First-principles data

| Compound | Symmetry | System | Functional | Remark | Local Arrhenius slope at 300 °C, as an activation energy, of the net-transport (not tracer) diffusivity of Re in the a direction [eV] | lg D of Re parallel to a at 100 °C, mass-transport diffusivity rather than tracer diffusivity, D in cm² s⁻¹ | lg D of Re parallel to a at 300 °C, mass-transport diffusivity rather than tracer diffusivity, D in cm² s⁻¹ | lg D of Re parallel to a at 400 °C, mass-transport diffusivity rather than tracer diffusivity, D in cm² s⁻¹ |
|---|---|---|---|---|---|---|---|---|
| Al6Re | Cmcm, No. 63 | no deviation from stoichiometry | PBEsol + transition-state theory with r2SCAN vibrations | the same calculation in r2SCAN missed its lab check on diffusion in compounds; a lower path may exist | 3.80 | -50.1 | -32.2 | -27.3 |